Calculated properties

1. clean (110) surface of molybdenum, reaction C8H17S* → C8H17* + S* at a full inhibitor layer of 1-octanethiol (bound by OctSH → C8H17S* + ½ H2; 5.9 per nm²), in-plane cell area 1.54 nm²: transition-state theory on r2SCAN+rVV10 (remark: this method missed its lab check on layers' densities and losses; with estimated vibrations) forward activation energy from the Arrhenius equation at 250 °C 0.70 eV, logarithmic forward prefactor log10(ν_f/s⁻¹) at 250 °C 13.4, log10 of the forward rate constant in s⁻¹ at 250 °C 6.7, lg(r_f / s⁻¹) per site, reverse reaction excluded, T = 250 °C 6.7
2. clean (111) surface of platinum, reaction Hf(NMe2)4 → C8H23HfN4* + H* (by C-H scission; Hf(NMe2)4 = tetrakis(dimethylamido)hafnium) at a full inhibitor layer of butanal (bound by butanal → C4H7O* + ½ H2; 5.4 per nm²), in-plane cell area 1.67 nm²: rev-vdW-DF2//r2SCAN+rVV10 (remark: not checked against measurements; a product has no bond to the surface, and might desorb; the inhibitors move aside, over an unknown barrier; the reference layer relaxed to a lower form) energy change of reaction from isolated reactants to adsorbed products 0.89 eV
3. amorphous Al2O3 with 7.2 OH per nm², reaction O-H* + MoF6 → O-MoF5* + HF at a full inhibitor layer of (dimethylamino)trimethylsilane (bound by SiMe3(NMe2) + H* → SiC3H9* + C2H7N; 2.7 per nm²), less one molecule per cell,, 1.11 nm² cell: optB88-vdW//r2SCAN+rVV10 (remark: not checked against measurements; one patch of a glass that a learned potential made; the slab has a lower form) ΔE_TS, inhibited minus uninhibited surface, each at its best site 0.25 eV
4. clean (110) surface of tungsten, tetraisopropoxohafnium adsorbed on a full inhibitor layer of aniline (bound by aniline → C6H6N* + ½ H2; 2.7 per nm²), less one molecule per cell,, in-plane cell area 1.48 nm²: optB88-vdW//r2SCAN+rVV10 (remark: not checked against measurements) molecular adsorption energy (negative if bound) -1.38 eV
5. clean (100)-oriented TiN surface, reaction NiCp2 → Ni(C5H5)* + C5H5* (NiCp2 = bis(cyclopentadienyl)nickel), at a gas pressure of 10 Pa, in a 1.16 nm² simulation cell: transition-state theory on rev-vdW-DF2//r2SCAN+rVV10 (remark: this method missed its lab check on sticking probabilities; from a constrained structure, not a true saddle; with estimated vibrations) log10 of the back-reaction rate constant in s⁻¹ at 250 °C -2.2, base-10 logarithm of the reactive sticking coefficient, 250 °C 0.0
6. clean (0001) surface of ruthenium, reaction C2H5S* → C2H5* + S* at a full inhibitor layer of diethyl disulfide (bound by Et2S2 → 2 C2H5S*; 2.5 per nm²), in-plane cell area 1.57 nm²: transition-state theory on rev-vdW-DF2//r2SCAN+rVV10 (remark: r2SCAN+rVV10 missed its lab check on layers' densities and losses; the products may lie far above their lowest places; with estimated vibrations) log10 of the back-reaction rate constant in s⁻¹ at 250 °C 8.5
7. amorphous Si₃N₄ with 4.3 × 10¹⁴ F/cm² and 4.3 × 10¹⁴ NH/cm², reaction Hf(MeCp)2Me(OMe) → Hf(MeCp)2(OMe)* + Me* (opening one of the surface's Si-N bonds; Hf(MeCp)2Me(OMe) = methoxo(methyl)bis(methylcyclopentadienyl)hafnium), in-plane cell area 1.16 nm²: rev-vdW-DF2//r2SCAN+rVV10 (remark: not checked against measurements; its edge-sharing tetrahedra may be unusually reactive; one patch of a glass that a learned potential made; the slab has a lower form) energy change of reaction from isolated reactants to adsorbed products -1.12 eV
8. dimerized (100) face of Si₀.₅Ge₀.₅ (2×1 reconstruction, every dimer atom singly Cl-terminated), reaction Si3H8 → SiH(SiH3)2* + H*, in-plane cell area 1.22 nm²: r2SCAN+rVV10 (remark: one random arrangement of the alloy) Si-Si separation at the saddle point (bond formed in the reaction) 2.67 Å, d_TS(H–Ge) of the bond formed in the reaction 2.12 Å, d_TS(Si–H) of the bond cleaved in the reaction 1.81 Å, lower bound on the magnitude of the imaginary vibrational frequency at the transition state 750 cm^-1
9. OH-terminated amorphous HfO₂ (6.7 OH nm⁻²), reaction O-H* + HfCpCl3 → O-HfCl3* + CpH (HfCpCl3 = trichloro(cyclopentadienyl)hafnium) at a full inhibitor layer of acetylacetone (enol) (bound by Hacac + OH* → C5H7O2* + H2O; 3.3 per nm²), at a gas pressure of 10 Pa, in a 1.19 nm² simulation cell: transition-state theory on optB88-vdW//r2SCAN+rVV10 (remark: not checked against measurements; a surface atom is drawn up, over an unknown barrier; an unconfirmed saddle; one patch of a glass that a learned potential made; with estimated vibrations) base-10 logarithm of the per-site net rate in s⁻¹ at 150 °C, assuming no competing reactions -18.0, base-10 logarithm of the per-site net rate in s⁻¹ at 250 °C, assuming no competing reactions -14.9, base-10 logarithm of the per-site net rate in s⁻¹ at 350 °C, assuming no competing reactions -12.8
10. bare Cu(111), reaction [C4H9S]* + Co(CO)3(NO) → [C4H9S]Co(CO)2(NO)* + CO at a full inhibitor layer of butanethiol (bound by BuSH → C4H9S* + ½ H2; 6.1 per nm²), less one molecule per cell,, 1.48 nm² cell, gas at 10 Pa: transition-state theory on rev-vdW-DF2//r2SCAN+rVV10 (remark: not checked against measurements; the top may be a constrained point on the way into the layer; with estimated vibrations) base-10 logarithm of the per-site net rate in s⁻¹ at 150 °C, assuming no competing reactions -13.2, base-10 logarithm of the per-site net rate in s⁻¹ at 250 °C, assuming no competing reactions -10.7, base-10 logarithm of the per-site net rate in s⁻¹ at 350 °C, assuming no competing reactions -9.0
11. OH-terminated amorphous SiO₂ (4.1 OH nm⁻²), reaction RuCpEt(CO)2 → Ru(C5H5)Et(CO)* + CO (RuCpEt(CO)2 = dicarbonyl(cyclopentadienyl)(ethyl)ruthenium) at a full inhibitor layer of acetic acid (bound by AcOH + OH* → C2H3O2* + H2O; 3.4 per nm²), in-plane cell area 1.45 nm²: ωB97M-V//r2SCAN+rVV10 (remark: not checked against measurements; one patch of a glass that a learned potential made; the slab has a lower form) energy change of reaction from isolated reactants to adsorbed products 0.95 eV
12. distorted cubic TaN(100), bare, reaction Hf(NO3)4 → HfN2O7* + NO2* + NO3* (in which further bonds part too), at a gas pressure of 10 Pa, in a 1.54 nm² simulation cell: transition-state theory on optB88-vdW//r2SCAN+rVV10 (remark: r2SCAN+rVV10 missed its lab check on sticking probabilities; a lower, reacted state exists; a structure isn't fully relaxed; an upper limit; its electronic state is in doubt; no saddle was found; other bonds change too; the ideal slab's distortion is peculiar to this cell) base-10 logarithm of the per-site net rate in s⁻¹ at 150 °C, assuming no competing reactions 4.1, base-10 logarithm of the per-site net rate in s⁻¹ at 250 °C, assuming no competing reactions 4.0, base-10 logarithm of the per-site net rate in s⁻¹ at 350 °C, assuming no competing reactions 4.0, base-10 logarithm of the per-site net rate in s⁻¹ at 450 °C, assuming no competing reactions 4.0
13. hydroxylated rutile SnO₂(110) (4.7 terminal and 4.7 bridging OH per nm²), reaction O-H* + RuO4 → O-RuO3(OH)*, in-plane cell area 1.29 nm²: rev-vdW-DF2//r2SCAN+rVV10 (remark: not checked against measurements; includes a surface proton's move; sensitive to the slab's thickness; the product is barely a minimum) energy change of reaction from isolated reactants to adsorbed products 0.72 eV
14. OH-terminated amorphous Ta₂O₅ (4.7 OH nm⁻²), H2O adsorbed on a full inhibitor layer of ethanol (bound by EtOH + OH* → C2H5O* + H2O; 4.7 per nm²), in-plane cell area 1.27 nm²: transition-state theory on r2SCAN+rVV10 (remark: this method missed its lab check on layers' densities and losses; one patch of a glass that a learned potential made; the slab has a lower form) Arrhenius parameter E_a of molecular desorption at 250 °C 0.59 eV, log10 of the pre-exponential factor for molecular desorption in s⁻¹ at 250 °C 16.4, common logarithm of k_des in s⁻¹ for the molecularly adsorbed species leaving intact at 150 °C 9.3, common logarithm of k_des in s⁻¹ for the molecularly adsorbed species leaving intact at 250 °C 10.7, common logarithm of k_des in s⁻¹ for the molecularly adsorbed species leaving intact at 350 °C 11.6, common logarithm of k_des in s⁻¹ for the molecularly adsorbed species leaving intact at 450 °C 12.2
15. a-MoO₃ surface (4.1 OH nm⁻²) representing the native oxide of molybdenum, tetrakis(dimethylamido)hafnium adsorbed on a full inhibitor layer of butylphosphonic acid (bound by BuPO3H2 + OH* → PC4H10O3* + H2O; 3.4 per nm²), less one molecule per cell,, in-plane cell area 1.46 nm²: transition-state theory on r2SCAN+rVV10 (remark: not checked against measurements; may be too low, as electrons probably enter the slab's coarsely sampled conduction band; one patch of a glass that a learned potential made; the reference layer relaxed to a lower form; with estimated vibrations) Arrhenius parameter E_a of molecular desorption at 250 °C 1.82 eV, log10 of the pre-exponential factor for molecular desorption in s⁻¹ at 250 °C 20.4, common logarithm of k_des in s⁻¹ for the molecularly adsorbed species leaving intact at 150 °C -1.3, common logarithm of k_des in s⁻¹ for the molecularly adsorbed species leaving intact at 250 °C 2.9, common logarithm of k_des in s⁻¹ for the molecularly adsorbed species leaving intact at 350 °C 5.7
16. TiN(111), with a full layer of NH in the places of the next N versus amorphous HfO2 with 6.7 OH per nm², initial uptake of tetrakis(tert-butoxo)hafnium with no inhibitor, precursor gas at 10 Pa: transition-state theory on r2SCAN+rVV10 (no better than guessing on published processes) (remark: this method missed its lab check on sticking probabilities; first steps on ideal surfaces, not a film's selectivity; one patch of a glass that a learned potential made; this approach missed its lab check on selectivity; uptake on NH-covered TiN may be too high) log10 of the uptake rate on NH-covered TiN over that on HfO₂ at 150 °C -7.8, log10 of the uptake rate on NH-covered TiN over that on HfO₂ at 250 °C -8.2, log10 of the uptake rate on NH-covered TiN over that on HfO₂ at 350 °C -8.4